Computed values

Crystal	System	Functional	Nuclear quadrupole coupling constant (NQCC) of gallium-69 [MHz]	η_EFG	∫(ρ↑ − ρ↓) dV over the atom's Voronoi cell [electrons]	Integrated s spin density inside the atomic PAW sphere [electrons]	Atomic p spin population ρ_p (PAW sphere) [electrons]	Integrated d spin density inside the atomic PAW sphere [electrons]
GaN	Rh_Ga defect, charge 0, spin 1, about C3v symmetry, nucleus: Ga with 4 N at 1.94 to 1.96 Å, 3.15 Å from the atom with the most spin, mean of 3 alike	hybrid DFT (HSE06)	-3.18	0.72	0.000	-0.001	-0.002	0.002